With r2SCAN ΔSCF on r2SCAN+rVV10 geometries, we obtain for a C atom (in C4H10O3P; bonded to 3 H and C) of reacted BuPO3H2 (split into C4H10O3P (on Hf) and H (on O)) on OH-terminated amorphous HfO<sub>2</sub> (6.7 OH nm⁻²) (coverage 0.42 per nm²) (remark: its lab check passed, but had no case like this; one small patch, and a learned potential made the glass; other products may be lower) a C 1s core ionization energy (relative to the vacuum level of the surface with no adsorbate, calibrated using one experimental peak) of 289.56 eV.
Calculations on the step Al(CH<sub>3</sub>)<sub>3</sub>Cl* + Cu* -> Al(CH<sub>3</sub>)<sub>2</sub>Cl* + Cu(CH<sub>3</sub>)* over Al/Cu-terminated θ CuAl<sub>2</sub>(101) with harmonic transition-state theory on r2SCAN+rVV10//rev-vdW-DF2 (remark: the same calculation in rev-vdW-DF2 missed its lab check on barriers; the barrier may be too low, as DFT didn't follow the whole path; a lower minimum lies just before the saddle) yield a log10 of the forward reaction rate per site in s⁻¹ at unit coverages and 200 °C of 8.3, a log10 of the forward reaction rate per site in s⁻¹ at unit coverages and 300 °C of 9.0 and a log10 of the forward reaction rate per site in s⁻¹ at unit coverages and 400 °C of 9.5.
With r2SCAN, we obtain for a Zn atom (bonded to 5 O; 3.23 Å from the defect) at an O vacancy (charge 0; the missing O was bonded to 2 In and 1 Zn; nearest metals In at 1.6 Å, Zn at 1.6 Å, In at 2.1 Å, Zn at 2.9 Å and Zn at 3.2 Å) in amorphous In-Zn-O with In:Zn = 1:2 (remark: not checked against measurements; a learned potential made the glass; with the core hole its sign may differ) a Zn 1s BE shift (initial state only) vs. mean Zn BE of the defect-free film of -0.06 eV and a Zn 1s binding energy shift in the initial-state approximation, relative to the same atom without the defect of -0.04 eV.
Calculations on the band of the antisymmetric C-H stretch of CH3 bonded to C (6 modes per cell) at the reacting site after the step O-H* + Si(OEt)4 → O-Si(OEt)3* + EtOH on a-InGaZnO<sub>4</sub> (6.9 OH/nm²) (1.2 nm² cell) with rev-vdW-DF2 (remark: such values missed their lab check in r2SCAN+rVV10; one small patch, and a learned potential made the glass; the product may have lower forms) yield a harmonic vibrational frequency (intensity-weighted average) of 3005 cm-1.
With LAK on r2SCAN geometries, we obtain for a Ga atom (bonded to 5 O; 1.99 Å from the defect) at an O vacancy (charge +2; the missing O was bonded to 3 Ga; nearest metals Ga at 1.9 Å, Ga at 1.9 Å, Ga at 2.0 Å, Ga at 3.5 Å and Ga at 3.6 Å) in amorphous In-Ga-O with In:Ga = 1:5 (remark: such values missed their lab check; a learned potential made the glass) a C_Q (e²qQ/h) of ⁷¹Ga of 17.9 MHz.
With PBEsol on HSE06 geometries, we obtain for the S<sub>C</sub>–C<sub>Si</sub> center in 4H-carborundum (4H polytype, charge +1, spin 1/2, on the hexagonal site of C and the quasi-cubic site of Si, about Cs symmetry, nucleus: C with 4 Si at 1.87 to 1.90 Å, 4.34 Å from the atom with the most spin, mean of 2 alike) an isotropic ¹³C hyperfine coupling constant of 17.2 MHz, an axial component b of the carbon-13 hyperfine tensor (A∥ = a + 2b) of 1.34 MHz and a local spin population from Voronoi analysis of 0.015 electrons.
With r2SCAN+rVV10, we obtain for the band of the bend of NH bonded to three Al (the 3rd highest in wavenumber of 3 such; 2 modes per cell) at the reacting site after the step N-H* + N-Hf(NH2)3* → (N)2Hf(NH2)2* + NH3 (earlier: HfCl4 binds at N-H and loses Cl as HCl, then NH3 replaces the grafted group's Cl with NH2, releasing HCl (three times)) on AlN(10-10) fully covered with Al–NH<sub>2</sub> and N–H groups (one adsorbate per top-layer Al or N) (0.9 nm² cell) (remark: not checked against measurements; the product may have lower forms) an I<sub>IR</sub> per cell (E ⊥ surface) of 36 km/mol.
Calculations on the gas-phase protolysis MoF6 + PH3 → Mo(PH2)F5 + HF with ωB97X-D3(BJ) yield a R_Mo–F (reacting bond in reactant 1) of 1.82 Å, a Mayer's bond order for the reacting molybdenum-fluorine bond in the first-listed reactant of 0.97, a Hirshfeld partial charge on the Mo atom of the first reactant of 1.15 e, a second reactant's reacting H–P bond length of 1.42 Å and a Mayer bond order (MBO) of the reactive H–P bond in the second reactant of 0.98.
Calculations on an O atom (bonded to 4 In; 3.85 Å from the defect) at an O vacancy (charge 0; the missing O was bonded to 2 In and 2 Zn; nearest metals In at 1.6 Å, Zn at 1.9 Å, In at 2.2 Å, Zn at 2.7 Å and In at 3.8 Å) in amorphous In-Zn-O with In:Zn = 5:1 with LAK on r2SCAN geometries (remark: such values missed their lab check; a learned potential made the glass; it may ionize in a larger cell) yield a ¹⁷O QCC (C_Q) of 2.11 MHz.
Calculations on an O atom (bonded to 1 Ga and 2 Zn; to 1 Ga and 3 Zn without the defect; 2.84 Å from the defect) at an O vacancy holding two H (charge +2; as one H on metal and a hydroxyl; the missing O was bonded to 2 Ga and 1 Zn; nearest metals Ga at 1.8 Å, Zn at 2.2 Å, Ga at 2.9 Å, Zn at 3.1 Å and Ga at 3.2 Å) in amorphous Ga-Zn oxide (Ga:Zn = 1:1) with r2SCAN (remark: not checked against measurements; a learned potential made the glass; without the cell's charged background, about 0.2 eV higher per unit of positive charge; with the core hole its sign may differ) yield an O 1s BE shift (initial state only) vs. mean O BE of the defect-free film of -0.33 eV and an O 1s binding energy shift in the initial-state approximation, relative to the same atom without the defect of -0.05 eV.
Calculations on CH<sub>2</sub>CH<sub>2</sub>OH on MeCp-covered Ir(111) (MeCp coverage 1.9 nm⁻²) (1.61 nm² cell) with optB88-vdW//rev-vdW-DF2 (remark: the same calculation in rev-vdW-DF2 missed its lab check on clean surfaces) yield a formation energy (gas-phase references: CH<sub>4</sub>, H<sub>2</sub>O, H<sub>2</sub>) of 1.28 eV.
With r2SCAN-D4//PBE0-D3(BJ), we obtain for the gas-phase reaction CF2C(OH)CHC(CF3)OH → CF2CCHC(CF3)O + H2O (remark: the same calculation in ωB97M-V missed its lab check on main-group barriers) an activation enthalpy ΔH‡ at 298 K, one step of 165.0 kJ mol⁻¹.